transition-state theory on HSE06-D3(BJ)//r2SCAN+rVV10 run on amorphous SiO2 with 4.1 OH per 100 Å² of surface, reaction O-H* + CoCp(CO)2 → O-Co(CO)2* + CpH (CoCp(CO)2 = dicarbonyl(cyclopentadienyl)cobalt), 1.45 nm² surface unit cell, gas-phase pressure of 10 Pa (remark: not checked against measurements; one patch of a glass that a learned potential made; other bonds change too; the slab has a lower form) finished: Arrhenius-form activation energy for release of the gaseous product from the surface at 250 °C = 0.55 eV, decadic logarithm of the rate constant for release of the gaseous product from the surface in s⁻¹ at 250 °C = 10.9